Calculated properties

With optB88-vdW, we obtain for orthorhombic InGa₃Al₂Sb₆ (space group C222) (remark: doubtful: it includes the strain energy of another functional's geometry) an energy of formation of -0.16 eV/atom. Calculations on triclinic GaCl₂I (space group P1̄) with HSE06+D3 (remark: without LO-TO splitting) yield a top optical phonon of 422 cm-1. With LAK, we obtain for LaNiIn3 (space group I-4m2) a density of states within about 0.2 eV of the Fermi level of 0.593 states/eV per atom. With PET-OMat-S (machine-learned potential), we obtain for ilmenite NiTiO₃ (space group R3̄) (+3% uniaxial strain along [1-100]) (remark: not the ground state) a lowest optical phonon at the zone centre (negative if imaginary) of 177.2 cm⁻¹.